formula; functional; remark; result
non-crystalline As₃₂Sb₃₁Te₃₇ (at.%); r2SCAN+rVV10; "a learned potential made the glass; this method failed its lab check; its conductivities tend to be low"; AF thermal conductivity at 600 K 0.152 W/m·K
non-crystalline ZnO–SnO₂–In₂O₃ (59.5 mol% ZnO, 32.4 mol% SnO₂, 8.1 mol% In₂O₃); r2SCAN+rVV10; "a learned potential made the glass; this method failed its lab check; its conductivities tend to be low"; "AF thermal conductivity at 100 K 0.449 W/m·K; AF thermal conductivity at 150 K 0.582 W/m·K; AF thermal conductivity at 200 K 0.672 W/m·K; AF thermal conductivity at 250 K 0.734 W/m·K; AF thermal conductivity at 400 K 0.827 W/m·K; AF thermal conductivity at 500 K 0.855 W/m·K"
non-crystalline Si₀.₆₉La₀.₂₁Al₀.₁O₀.₇₄N₀.₇₄; r2SCAN+rVV10; "a learned potential made the glass; this method failed its lab check; its conductivities tend to be low"; AF thermal conductivity at 600 K 1.07 W/m·K
non-crystalline (Ta₂O₅)₀.₆₉₅(ZrO₂)₀.₁₆₉(SiO₂)₀.₁₃₆; r2SCAN+rVV10; "a learned potential made the glass; this method failed its lab check; its conductivities tend to be low"; AF thermal conductivity at 600 K 0.763 W/m·K
non-crystalline (Al₂O₃)₀.₄₆₃(SiO₂)₀.₃₇₄(K₂O)₀.₁₆₃; r2SCAN+rVV10; "a learned potential made the glass; the cells have voids; this method failed its lab check; its conductivities tend to be low"; "AF thermal conductivity at 100 K 0.407 W/m·K; AF thermal conductivity at 150 K 0.573 W/m·K; AF thermal conductivity at 200 K 0.690 W/m·K; AF thermal conductivity at 250 K 0.775 W/m·K; AF thermal conductivity at 400 K 0.920 W/m·K; AF thermal conductivity at 500 K 0.969 W/m·K"
non-crystalline Ge₂₇Te₃₈Se₃₅ (at.%); r2SCAN+rVV10; "a learned potential made the glass; this method failed its lab check; its conductivities tend to be low"; AF thermal conductivity at 600 K 0.128 W/m·K
non-crystalline Ga₁₃Se₈₇ (at.%); r2SCAN+rVV10; "a learned potential made the glass; this method failed its lab check; its conductivities tend to be low"; "AF thermal conductivity at 100 K 0.133 W/m·K; AF thermal conductivity at 150 K 0.140 W/m·K; AF thermal conductivity at 200 K 0.143 W/m·K; AF thermal conductivity at 250 K 0.145 W/m·K; AF thermal conductivity at 400 K 0.146 W/m·K; AF thermal conductivity at 500 K 0.147 W/m·K"
amorphous Si77N18C5 at 2.630 g/cm³; r2SCAN+rVV10; "a learned potential made the glass; this method failed its lab check; its conductivities tend to be low"; "AF thermal conductivity at 100 K 0.442 W/m·K; AF thermal conductivity at 150 K 0.616 W/m·K; AF thermal conductivity at 200 K 0.723 W/m·K; AF thermal conductivity at 250 K 0.789 W/m·K; AF thermal conductivity at 400 K 0.882 W/m·K; AF thermal conductivity at 500 K 0.908 W/m·K"
non-crystalline (SiO₂)₀.₆₄₇(Al₂O₃)₀.₁₉₈(CaO)₀.₁₅₆; r2SCAN+rVV10; "a learned potential made the glass; the cells have voids; this method failed its lab check; its conductivities tend to be low"; "AF thermal conductivity at 100 K 0.448 W/m·K; AF thermal conductivity at 150 K 0.628 W/m·K; AF thermal conductivity at 200 K 0.753 W/m·K; AF thermal conductivity at 250 K 0.843 W/m·K; AF thermal conductivity at 400 K 1.00 W/m·K; AF thermal conductivity at 500 K 1.06 W/m·K"
non-crystalline O₆₃.₆₄Zr₁₈.₁₈Al₁₈.₁₈; r2SCAN+rVV10; "a learned potential made the glass; this method failed its lab check; its conductivities tend to be low"; AF thermal conductivity at 600 K 1.35 W/m·K
non-crystalline Sb₅₇S₄₃ (at.%); r2SCAN+rVV10; "a learned potential made the glass; this method failed its lab check; its conductivities tend to be low"; AF thermal conductivity at 600 K 0.183 W/m·K
non-crystalline Ge₂₀As₁₉Se₃₇S₂₄ (at.%); r2SCAN+rVV10; "a learned potential made the glass; this method failed its lab check; its conductivities tend to be low"; AF thermal conductivity at 600 K 0.162 W/m·K
non-crystalline C₃₄Si₂₉H₁₉N₁₈ (2.584 g/cm3); r2SCAN+rVV10; "a learned potential made the glass; this method failed its lab check; its conductivities tend to be low"; AF thermal conductivity at 600 K 1.47 W/m·K
non-crystalline (SiO₂)₀.₉₃(SrO)₀.₀₇; r2SCAN+rVV10; "a learned potential made the glass; the cells have voids; this method failed its lab check; its conductivities tend to be low"; AF thermal conductivity at 600 K 1.04 W/m·K
non-crystalline (SiO₂)₀.₆₀₁(Y₂O₃)₀.₁₈₂(Al₂O₃)₀.₁₆₈(B₂O₃)₀.₀₄₉; r2SCAN+rVV10; "a learned potential made the glass; this method failed its lab check; its conductivities tend to be low"; AF thermal conductivity at 600 K 0.961 W/m·K
non-crystalline Ga₂₆Ge₄₀Se₃₄ (at.%); r2SCAN+rVV10; "a learned potential made the glass; this method failed its lab check; its conductivities tend to be low"; AF thermal conductivity at 600 K 0.293 W/m·K